Computed values

- orthorhombic NbTi2TaC4 (space group Pmmm), at a pressure of 16 GPa: DFT-PBE density of states within about 0.2 eV of the Fermi energy 0.386 states/eV per atom
- orthorhombic NbTi3Si2Ge2 (space group Pmmm), uniaxial [001] strain of +1.5%: DFT-PBE density of states within about 0.2 eV of the Fermi energy 0.642 states/eV per atom, strain-induced change in total energy 1.468 meV/atom, axial stress under uniaxial loading (tensile positive) 1.839 GPa
- L11 NiCu: DFT-PBEsol (remark: doubtful) density of states within about 0.2 eV of the Fermi energy 0.895 states/eV per atom
- Ta2S5 (space group Cmmm), at 4.5 GPa: DFT-PBEsol density of states within about 0.2 eV of the Fermi energy 0.538 states/eV per atom
- hexagonal zinc silicon nitride (ZnSiN2) (space group P-6m2), at a pressure of 8 GPa: rev-vdW-DF2 density of states within about 0.2 eV of the Fermi energy 0.359 states/eV per atom, ⟨vF⟩ 3.712 10⁵ m/s
- cubic AuZn3 (space group Pm-3m), same cell size and shape as AuCu3: DFT-r2SCAN density of states within about 0.2 eV of the Fermi energy 0.195 states/eV per atom, Voigt–Reuss–Hill shear modulus 59.28 GPa, polycrystalline Young's modulus (Hill) 163.1 GPa, C11 268.5 GPa, C12 193.7 GPa, C44 80.76 GPa
- BaCaV2O6 (space group P-6m2): DFT-PBE (remark: doubtful) density of states within about 0.2 eV of the Fermi energy 0.473 states/eV per atom, spin polarization near the Fermi level 78.15 %
- Cu3Au-type Pt3Pb: DFT (LDA) density of states within about 0.2 eV of the Fermi energy 0.292 states/eV per atom, ⟨vF⟩ 2.919 10⁵ m/s
- hexagonal TiCrN2 (space group P-6m2): DFT-PBEsol density of states within about 0.2 eV of the Fermi energy 0.499 states/eV per atom, ⟨vF⟩ 2.442 10⁵ m/s
- orthorhombic Re3B (space group Cmcm), at a pressure of 15 GPa: DFT (LDA) density of states within about 0.2 eV of the Fermi energy 0.540 states/eV per atom
- monoclinic Ni3Au3Sn2 (space group Pm), biaxially strained by +1% in the (001) plane: DFT-PBEsol (remark: doubtful: the average over energy may be far from the value at the Fermi level itself, and can even change the other way) density of states within about 0.2 eV of the Fermi energy 0.520 states/eV per atom
- trigonal SnGeCO (space group P3m1): r²SCAN+rVV10 (remark: doubtful) density of states within about 0.2 eV of the Fermi energy 0.054 states/eV per atom
- tetragonal TaMoN (space group P4/nmm), uniaxial [100] strain of +0.8%: DFT-PBE density of states within about 0.2 eV of the Fermi energy 0.263 states/eV per atom, strain-induced change in total energy 1.053 meV/atom, axial stress under uniaxial loading (tensile positive) 3.431 GPa
- orthorhombic Ni2AgCuAl2 (space group Amm2): RPBE density of states within about 0.2 eV of the Fermi energy 0.372 states/eV per atom
- trigonal InBNAs (space group P3m1), at a pressure of 2 GPa: rev-vdW-DF2 density of states within about 0.2 eV of the Fermi energy 0.388 states/eV per atom
- ZnSe (space group Fm-3m): r²SCAN+rVV10 density of states within about 0.2 eV of the Fermi energy 0.181 states/eV per atom, ⟨vF⟩ 4.641 10⁵ m/s